formula  symmetry  case  functional  remark  result
Ca2Au2GaAl3  Cm  -  DFT-r2SCAN  -  cell volume per atom 19.9 Å³ per atom
intermetallic Mn2PdAu5  No. 55  -  DFT-r2SCAN  -  magnitude of the Mn spin magnetic moment with spin-orbit coupling 4.35 μB; magnitude of the Pd spin magnetic moment with spin-orbit coupling 0.14 μB
Sr2IrGa3  P63/mmc  193Ir Mössbauer spectrum  DFT-r2SCAN  -  chemical isomer shift of Ir relative to iridium metal 0.00 mm/s
BiC2Hf4Sb  No. 187  -  DFT-r2SCAN  -  volume-normalised absorption cross-section of a small spherical particle in water over 400–700 nm 18 μm²/μm³; volume-normalised absorption cross-section of a small spherical particle in water over 700–1350 nm 5.5 μm²/μm³
BF3OPb  No. 14  -  r2SCAN+rVV10  -  energy offset between the first and second valence bands 0.00 eV
O4Se8Sm7V  No. 55  -  r2SCAN shifted to the HSE06 gap  4f levels left out  calculated onset–gap separation (E_onset − E_gap) 0.97 eV; direct absorption edge (α = 10 μm⁻¹) 4.02 eV; absorption coefficient at 589 nm from direct transitions 0.00 per μm; ideal solar cell efficiency for a 0.5 μm thick absorber with direct absorption only 2.8 %
Rb2ZnBr4  P21/c  -  r2SCAN+rVV10  -  band gap pressure coefficient 51.6 meV/GPa; calculated dE_g/d ln V -0.79 eV; calculated V(∂Eg^dir/∂V) -0.79 eV; bulk modulus 15.3 GPa
CsLiPaCl6  P-31c  -  r2SCAN+rVV10  -  energy above the convex hull 44 meV per atom; atomisation energy per atom 4.19 eV per atom; density 3.18 g/cm^3; SOC-corrected formation energy -2.281 eV per atom
intermetallic KSn2  No. 194  -  DFT-r2SCAN  -  spectral extent of optical hyperbolicity 0.00 eV; avg. Im ε_inter for λ from 800 to 2500 nm 41
intermetallic ScCu2Sn2  No. 139  -  DFT-r2SCAN  -  avg. Im ε_inter for λ from 800 to 2500 nm 34
palladium aluminum selenide (Pd6AlSe2)  No. 107  -  DFT-r2SCAN  -  EFG tensor eigenvalue Vzz for Al -0.39 ×10²¹ V/m²; Al-site field-gradient asymmetry parameter 0.00; size of the Al NMR quadrupolar coupling CQ 1.37 MHz; Al NQR frequency ν_NQR (highest line) 0.410 MHz
thallium mercury fluoride (Tl2HgF4)  No. 65  -  DFT-r2SCAN  -  electron effective mass 0.62 m_0
intermetallic SrZn2  No. 74  -  DFT-r2SCAN  -  wavelength of the reflectance dip 700 nm; reflectivity at the dip wavelength 54 %
Sr5Al  P4/mmm  -  DFT-r2SCAN  -  nearest-neighbour Sr–Al distance 3.45 angstrom; shortest Sr–Sr distance 3.89 angstrom
intermetallic Co2Ni6Ir  No. 12  -  DFT-r2SCAN  -  plasma frequency ωp 4.95 eV; root mean square (RMS) electron velocity on the Fermi surface 3.46 ×10⁵ m/s; ρλ 9.46 ×10⁻¹⁶ Ω m²; min. plasma freq. 4.77 eV; maximum plasma energy ħω_p 5.17 eV; ρ0λ along the best axis 8.42 ×10⁻¹⁶ Ω m²
B6Ba7O18Sc  No. 148  -  DFT-HSE06  -  calculated band gap in one spin channel 6.31 eV
Co3(SeO3)3·H2O  No. 2  -  r2SCAN+U  -  C24 -7.5 GPa; C25 -0.7 GPa; C26 -3.6 GPa; C34 -9.4 GPa; C35 -3.5 GPa; C36 -1.6 GPa
CaCuS2ScTe  No. 63  -  DFT-r2SCAN  -  me* along a 0.43 m_0; me*[001] 1.6 m_0; electron effective mass along b 4.4 m_0
C12H8Cu2N4S3  No. 13  -  r2SCAN+rVV10  -  calculated band gap 1.42 eV
bismuth copper vanadium oxide (Bi2CuVO7)  No. 2  -  r2SCAN shifted to the HSE06 gap  -  refractive index extrapolated to infinite wavelength 2.83; ion-clamped dielectric constant 8.01; 589 nm refractive index 2.21; optical birefringence (λ → ∞) 0.959; birefringence value (Δn) at λ = 589 nm 0.527; direct absorption edge (α = 1 μm⁻¹) 1.08 eV
intermetallic ScCuAuAl  No. 216  -  DFT-r2SCAN  -  ħω_p (intraband, unscreened) 5.08 eV; lowest bulk plasmon energy 14.03 eV; quasi-static Q_LSPR (−ε1/ε2) at 633 nm 0.30; solar-weighted absorptance of an optically thick sample 43 %; visible light transmittance of a 10 nm film 33 %; avg. Im ε_inter for λ from 800 to 2500 nm 24
potassium praseodymium telluride (KPrTe2)  No. 166  -  r2SCAN+rVV10  -  EFG tensor eigenvalue Vzz for K -0.62 ×10²¹ V/m²; K-site field-gradient asymmetry parameter 0.00; size of the K NMR quadrupolar coupling CQ 0.907 MHz; K NQR frequency ν_NQR (highest line) 0.454 MHz; EFG tensor eigenvalue Vzz for Te -0.039 ×10²¹ V/m²; Te-site field-gradient asymmetry parameter 0.00
SmMoO4Br  P-1  -  DFT-r2SCAN  -  bulk/shear modulus ratio 2.73; speed of sound (longitudinal) 4.10 km s⁻¹; sound velocity vT (shear mode) 2.03 km s⁻¹; mean sound velocity vm 2.28 km s⁻¹; ΘD 257 K; minimum lattice thermal conductivity κ_min 0.65 W/(m·K)
Cr2H6KO14Sc3  No. 166  -  DFT-HSE06  -  calculated minimum direct energy gap 4.23 eV; calculated Eg (with SOC) 4.20 eV